Computed values

| crystal | space group | functional | remark | average volume per atom [Å³ per atom] |
|---|---|---|---|---|
| ordered Co2NiAl1.5In1.5 | I4/mmm, no. 139 | HISS | doubtful | 15 |